DFT results

| crystal | space group | case | theory | remark | result |
|---|---|---|---|---|---|
| hexagonal Ni$_2$Si | - | r2SCAN-optimized geometry | r2SCAN + Boltzmann transport with a constant mean free path | this method missed its lab check; the lattice has imaginary phonons at 295 K in one or more functionals | 295 K Hall concentration (unsigned, from the mean Hall coefficient) 8.98 ×10²² cm⁻³; Hall-effect mobility at 295 K per nm of carrier mean free path 0.857 cm² V⁻¹ s⁻¹ |
| LaAuAl | Pnma | r2SCAN-optimized geometry with lattice parameters b < c < a | PBEsol + Boltzmann transport with a constant mean free path | the same calculation in r2SCAN missed its lab check | 295 K Hall concentration (unsigned, from the mean Hall coefficient) 17.7 ×10²² cm⁻³; Hall-effect mobility at 295 K per nm of carrier mean free path 0.196 cm² V⁻¹ s⁻¹ |
| HfBe5 | P6/mmm | r2SCAN structure | r2SCAN+SOC + Boltzmann transport with a constant mean free path | the same calculation in r2SCAN missed its lab check | 295 K Hall concentration (unsigned, from the mean Hall coefficient) 1.13 ×10²² cm⁻³; Hall-effect mobility at 295 K per nm of carrier mean free path 2.98 cm² V⁻¹ s⁻¹ |
| LaNiBN | P4/nmm | r2SCAN-optimized geometry | r2SCAN+SOC + Boltzmann transport with a constant mean free path | the same calculation in r2SCAN missed its lab check | 295 K Hall concentration (unsigned, from the mean Hall coefficient) 2.99 ×10²² cm⁻³; Hall-effect mobility at 295 K per nm of carrier mean free path 1.71 cm² V⁻¹ s⁻¹ |
| Ca$_2$Hg | Pnma | at the r2SCAN equilibrium geometry, lattice constants ordered b < a < c | HSE06 + Boltzmann transport with a constant mean free path | the same calculation in r2SCAN missed its lab check; so anisotropic that a polycrystal's value can lie far from the mean | 295 K Hall concentration (unsigned, from the mean Hall coefficient) 0.884 ×10²² cm⁻³; Hall-effect mobility at 295 K per nm of carrier mean free path 3.30 cm² V⁻¹ s⁻¹ |
| HfCuSi$_2$ | P4/nmm | r2SCAN-optimized geometry | LAK + Boltzmann transport with a constant mean free path | the same calculation in r2SCAN missed its lab check | 295 K Hall concentration (unsigned, from the mean Hall coefficient) 1.27 ×10²² cm⁻³; Hall-effect mobility at 295 K per nm of carrier mean free path 3.38 cm² V⁻¹ s⁻¹ |
| Heusler Ni$_2$CuSn | - | r2SCAN-optimized geometry | PBEsol + Boltzmann transport with a constant mean free path | the same calculation in r2SCAN missed its lab check; the lattice has imaginary phonons at 295 K in one or more functionals | 295 K Hall concentration (unsigned, from the mean Hall coefficient) 75.8 ×10²² cm⁻³; Hall-effect mobility at 295 K per nm of carrier mean free path 0.116 cm² V⁻¹ s⁻¹ |
| Mo$_3$NiB$_3$ | Cmcm | r²SCAN geometry, a < b < c setting | r2SCAN+SOC + Boltzmann transport with a constant mean free path | the same calculation in r2SCAN missed its lab check | 295 K Hall concentration (unsigned, from the mean Hall coefficient) 2.81 ×10²² cm⁻³; Hall-effect mobility at 295 K per nm of carrier mean free path 1.50 cm² V⁻¹ s⁻¹ |
| LaRhSn | P-62m | r2SCAN structure | LAK + Boltzmann transport with a constant mean free path | the same calculation in r2SCAN missed its lab check | 295 K Hall concentration (unsigned, from the mean Hall coefficient) 3.45 ×10²² cm⁻³; Hall-effect mobility at 295 K per nm of carrier mean free path 0.882 cm² V⁻¹ s⁻¹ |
| V$_3$GeC | Cmcm | r2SCAN-relaxed structure, a < c < b | HSE06 + Boltzmann transport with a constant mean free path | the same calculation in r2SCAN missed its lab check; so anisotropic that a polycrystal's value can lie far from the mean | 295 K Hall concentration (unsigned, from the mean Hall coefficient) 1.91 ×10²² cm⁻³; Hall-effect mobility at 295 K per nm of carrier mean free path 2.08 cm² V⁻¹ s⁻¹ |
| LaRh$_3$Si$_2$ | P6/mmm | r2SCAN-optimized geometry | LAK + Boltzmann transport with a constant mean free path | the same calculation in r2SCAN missed its lab check; so anisotropic that a polycrystal's value can lie far from the mean | 295 K Hall concentration (unsigned, from the mean Hall coefficient) 3.22 ×10²² cm⁻³; Hall-effect mobility at 295 K per nm of carrier mean free path 1.08 cm² V⁻¹ s⁻¹ |
| Y$_3$Ni$_7$B$_2$ | P6$_3$/mmc | r2SCAN-optimized geometry | r2SCAN + Boltzmann transport with a constant mean free path | this method missed its lab check | 295 K Hall concentration (unsigned, from the mean Hall coefficient) 1.15 ×10²² cm⁻³; Hall-effect mobility at 295 K per nm of carrier mean free path 2.77 cm² V⁻¹ s⁻¹ |
| HfRuGe | P$\bar{6}$2m | r2SCAN-optimized geometry | r2SCAN + Boltzmann transport with a constant mean free path | this method missed its lab check; so anisotropic that a polycrystal's value can lie far from the mean | 295 K Hall concentration (unsigned, from the mean Hall coefficient) 0.703 ×10²² cm⁻³ |
| SrNi$_2$P$_2$ | I4/mmm | r2SCAN-optimized geometry | HSE06 + Boltzmann transport with a constant mean free path | the same calculation in r2SCAN missed its lab check; so anisotropic that a polycrystal's value can lie far from the mean | 295 K Hall concentration (unsigned, from the mean Hall coefficient) 42.1 ×10²² cm⁻³; Hall-effect mobility at 295 K per nm of carrier mean free path 0.134 cm² V⁻¹ s⁻¹ |
| WNiP | P-62m | r2SCAN structure | PBEsol + Boltzmann transport with a constant mean free path | the same calculation in r2SCAN missed its lab check | 295 K Hall concentration (unsigned, from the mean Hall coefficient) 1.31 ×10²² cm⁻³; Hall-effect mobility at 295 K per nm of carrier mean free path 3.07 cm² V⁻¹ s⁻¹ |
| YCoAl$_2$ | Cmcm | r2SCAN-relaxed structure, a < c < b | r2SCAN + Boltzmann transport with a constant mean free path | this method missed its lab check | 295 K Hall concentration (unsigned, from the mean Hall coefficient) 5.57 ×10²² cm⁻³; Hall-effect mobility at 295 K per nm of carrier mean free path 0.834 cm² V⁻¹ s⁻¹ |
| Rh$_3$InPbS$_2$ | R$\bar{3}$m | r2SCAN-optimized geometry | PBEsol + Boltzmann transport with a constant mean free path | the same calculation in r2SCAN missed its lab check; so anisotropic that a polycrystal's value can lie far from the mean | 295 K Hall concentration (unsigned, from the mean Hall coefficient) 0.707 ×10²² cm⁻³; Hall-effect mobility at 295 K per nm of carrier mean free path 1.97 cm² V⁻¹ s⁻¹ |
| Nb$_2$InC MAX phase | - | r2SCAN-optimized geometry | HSE06 + Boltzmann transport with a constant mean free path | the same calculation in r2SCAN missed its lab check | 295 K Hall concentration (unsigned, from the mean Hall coefficient) 6.30 ×10²² cm⁻³; Hall-effect mobility at 295 K per nm of carrier mean free path 0.663 cm² V⁻¹ s⁻¹ |
| D022 Al3Hf | I4/mmm | r2SCAN structure | LAK + Boltzmann transport with a constant mean free path | the same calculation in r2SCAN missed its lab check | 295 K Hall concentration (unsigned, from the mean Hall coefficient) 2.63 ×10²² cm⁻³; Hall-effect mobility at 295 K per nm of carrier mean free path 1.56 cm² V⁻¹ s⁻¹ |
| Na$_5$Sn$_2$ | R$\bar{3}$m | r2SCAN-optimized geometry | r2SCAN+SOC + Boltzmann transport with a constant mean free path | the same calculation in r2SCAN missed its lab check | 295 K Hall concentration (unsigned, from the mean Hall coefficient) 0.847 ×10²² cm⁻³; Hall-effect mobility at 295 K per nm of carrier mean free path 2.06 cm² V⁻¹ s⁻¹ |
| LaNiSi | I41md | r2SCAN structure | PBEsol + Boltzmann transport with a constant mean free path | the same calculation in r2SCAN missed its lab check | 295 K Hall concentration (unsigned, from the mean Hall coefficient) 3.54 ×10²² cm⁻³; Hall-effect mobility at 295 K per nm of carrier mean free path 0.834 cm² V⁻¹ s⁻¹ |
| BaIr2P2 | I4/mmm | r2SCAN structure | HSE06 + Boltzmann transport with a constant mean free path | the same calculation in r2SCAN missed its lab check | 295 K Hall concentration (unsigned, from the mean Hall coefficient) 69.9 ×10²² cm⁻³; Hall-effect mobility at 295 K per nm of carrier mean free path 0.0585 cm² V⁻¹ s⁻¹ |
| antiperovskite La$_3$AlC | - | r2SCAN-optimized geometry | r2SCAN+SOC + Boltzmann transport with a constant mean free path | the same calculation in r2SCAN missed its lab check | 295 K Hall concentration (unsigned, from the mean Hall coefficient) 0.956 ×10²² cm⁻³; Hall-effect mobility at 295 K per nm of carrier mean free path 1.77 cm² V⁻¹ s⁻¹ |
| tetragonal LaC2 | I4/mmm | r2SCAN structure | r2SCAN + Boltzmann transport with a constant mean free path | this method missed its lab check | 295 K Hall concentration (unsigned, from the mean Hall coefficient) 2.28 ×10²² cm⁻³; Hall-effect mobility at 295 K per nm of carrier mean free path 2.17 cm² V⁻¹ s⁻¹ |